Computed values

With r2SCAN, we obtain for IrPdGeSi (space group Pmn21) a resistivity at 300 K of 35.6 μΩ cm. With r2SCAN, we obtain for B$_3$Mo (space group R$\bar{3}$m, rhombohedral) a resistivity at 300 K of 20.1 μΩ cm. Calculations on GaNY$_3$ (space group Pm$\bar{3}$m, cubic) (-0.8% uniaxial strain along [001]) with PBEsol yield a resistivity at 300 K of 25.1 μΩ cm. With PBEsol, we obtain for CuInPd (space group C2/m, monoclinic) (on the lattice of PtPdIn) a resistivity at 300 K of 11.6 μΩ cm. Calculations on CuIrNb$_2$ (space group P4/mmm, tetragonal) (on the lattice of Nb2IrPd) with PBEsol yield a resistivity at 300 K of 26.9 μΩ cm. With r2SCAN, we obtain for AsHf$_4$N$_2$Sn (space group P$\bar{6}$m2, hexagonal) (on the lattice of Hf4AuSnN2) a resistivity at 300 K of 31.5 μΩ cm. With r2SCAN, we obtain for Hf4RhCu (space group P4/mmm) (on the lattice of Hf4RhAu) a resistivity at 300 K of 28.9 μΩ cm. Calculations on AgPt$_5$Si (space group P4/mmm, tetragonal) with PBEsol yield a resistivity at 300 K of 12.8 μΩ cm. Calculations on Al$_3$AuSr (space group I4mm, tetragonal) with r2SCAN yield a resistivity at 300 K of 12.8 μΩ cm. With PBEsol, we obtain for ScTiAg (space group P4/nmm) a resistivity at 300 K of 42.4 μΩ cm. With r2SCAN, we obtain for Ge$_3$PtSr (space group I4mm, tetragonal) a resistivity at 300 K of 21.6 μΩ cm. With r2SCAN, we obtain for AlAuCa (space group P$\bar{6}$2m, hexagonal) (on the lattice of CaCuAl) a resistivity at 300 K of 18.2 μΩ cm. Calculations on BaMg4Ge2Si (space group P4/mmm) with PBEsol (remark: doubtful) yield a resistivity at 300 K of 68.3 μΩ cm. Calculations on AlCuRu (space group Fmmm, orthorhombic) with PBEsol yield a resistivity at 300 K of 42.1 μΩ cm. Calculations on AuZnZr$_2$ (space group P4mm, tetragonal) with r2SCAN yield a resistivity at 300 K of 25.5 μΩ cm. With r2SCAN, we obtain for AuCu$_3$Mg$_4$ (space group P4/mmm, tetragonal) a resistivity at 300 K of 5.2 μΩ cm. Calculations on B$_2$La$_2$N$_2$NiRh (space group P$\bar{4}$m2, tetragonal) with PBEsol yield a resistivity at 300 K of 18.9 μΩ cm. Calculations on TiMoCu2Ge4 (space group P4mm) with r2SCAN (remark: doubtful) yield a resistivity at 300 K of 76.1 μΩ cm. With r2SCAN, we obtain for orthorhombic P$_2$W (+2.25% shear strain between [010] and [100]) a resistivity at 300 K of 34.0 μΩ cm. With PBEsol, we obtain for Si2CGe (space group P63mc) a resistivity at 300 K of 46.8 μΩ cm. Calculations on AgAl$_9$MoW (space group P312, trigonal) with PBEsol (remark: doubtful) yield a resistivity at 300 K of 175.9 μΩ cm. Calculations on HfTiSi (space group Fmmm) with r2SCAN yield a resistivity at 300 K of 26.5 μΩ cm. With r2SCAN, we obtain for body-centered cubic Ba (+3% biaxial strain in the (001) plane) a resistivity at 300 K of 26.6 μΩ cm. As measured, unstrained Ba (bcc, Im-3m) has a resistivity of 35.7 μΩ cm (293 K). With r2SCAN, we obtain for CHf$_2$N$_2$Ti$_2$ (space group Imm2, orthorhombic) a resistivity at 300 K of 46.6 μΩ cm. With r2SCAN, we obtain for Ag$_2$LaZn$_3$ (space group P6/mmm, hexagonal) a resistivity at 300 K of 24.9 μΩ cm. Calculations on Ga3NAs2 (space group P3m1) (at 6 GPa) with PBEsol (remark: doubtful) yield a resistivity at 300 K of 70.3 μΩ cm. With PBEsol, we obtain for Al$_3$La (space group Pm$\bar{3}$m, cubic) a resistivity at 300 K of 15.8 μΩ cm. With PBEsol, we obtain for Al$_2$PtSiSr (space group I4mm, tetragonal) a resistivity at 300 K of 17.1 μΩ cm. Calculations on BaMgAu2 (space group R-3m) with PBEsol yield a resistivity at 300 K of 16.6 μΩ cm. With PBEsol, we obtain for CoP$_4$PtW$_2$ (space group P$\bar{3}$m1, trigonal) (on the lattice of CoNiW2P4) a resistivity at 300 K of 32.6 μΩ cm. Calculations on COZr$_2$ (space group R$\bar{3}$m, rhombohedral) (+0.5% uniaxial strain along [0001]) with r2SCAN yield a resistivity at 300 K of 17.1 μΩ cm. With PBEsol, we obtain for BaCu2Al (space group P63/mmc) a resistivity at 300 K of 22.1 μΩ cm.